formula  space group  case  functional  remark  result
Bi2O2Se  No. 139  Be-for-Bi substitution, 1 out of 10  LAK  doubtful  total spin moment per cell 0.000 μ_B; max. atomic spin moment m_s 0.000 μ_B
Ti2WAl  Fm-3m  neutral W vacancy, 32-atom cell, from the pure elements  PET-OMat-S (machine-learned potential)  -  E_form 0.83 eV
Sc2RhZn  P4/mmm  (110) surface, 6.8 Å film  DFT (PBEsol)  -  work function Φ 3.77 eV
BaY2Ag3  P4/mmm  -  PET-OMat-S (machine-learned potential)  without LO-TO splitting  highest Γ-point phonon frequency 133 cm^-1
Te  No. 221  substitutional Se dopant, 1 out of 64  DFT-LDA  doubtful: it includes the strain energy of another functional's geometry  substitutional energy 0.19 eV
V2RhC  No. 194  (11-20) surface, 4.2 Å thick layer  r2SCAN meta-GGA  -  calculated VBM–CBM gap 0.00 eV
CoTeS  No. 156  2D sheet, number of layers: 1  rVV10  -  electronic density of states near the Fermi level (within about 0.2 eV) 0.500 states/eV per atom
NiAgSe3  No. 12  -  BEEF-vdW  doubtful: it includes the strain energy of another functional's geometry  formation energy from the elements -0.10 eV/atom